YHfB4 in P6/mmm, 2 + 2 superlattice / WC / enthalpy of formation: -0.9 eV per atom
LiAuSi2 in P-6m2 / r2SCAN / enthalpy of formation: 0.5 eV per atom
Hf3C2N in P-3m1 / optB86b-vdW / enthalpy of formation: -1.4 eV per atom
RuAs4 in P-1 / mBEEF (remark: doubtful: it includes the strain energy of another functional's geometry) / enthalpy of formation: -0.3 eV per atom
Nb2WC2 in R3m / OFR2 / enthalpy of formation: -0.5 eV per atom
ZrTi3 in Cmcm / rev-vdW-DF2 (remark: doubtful: it includes the strain energy of another functional's geometry) / enthalpy of formation: 0.1 eV per atom
CaAu2AgZn2 in P-3m1 / PBEsol / enthalpy of formation: -0.4 eV per atom
Mg2PbS3 in P-3m1 / r2SCAN / enthalpy of formation: -1.3 eV per atom
Ba3La in Pmm2 / mBEEF / enthalpy of formation: 0.2 eV per atom
Hf3BN2 in Immm / r2SCAN+SOC (remark: doubtful: it includes the strain energy of another functional's geometry) / enthalpy of formation: -1.6 eV per atom
Au3N (gold(I) nitride) in Pm-3m / rev-vdW-DF2 / enthalpy of formation: 0.9 eV per atom
Mg3ZnSe4 in P-43m / PET-OMAD-S (machine-learned potential) / enthalpy of formation: -1.1 eV per atom
AgInGa in Ima2 / PET-OMAD-S (machine-learned potential) / enthalpy of formation: 0.0 eV per atom
SrAgZnGe2 in I-4m2 / AM05 (remark: doubtful: it includes the strain energy of another functional's geometry) / enthalpy of formation: -0.4 eV per atom
YGe2NbO8 in I-4 / HSE06 / enthalpy of formation: -2.5 eV per atom
W3Te in Pm-3n / LDA / enthalpy of formation: 0.7 eV per atom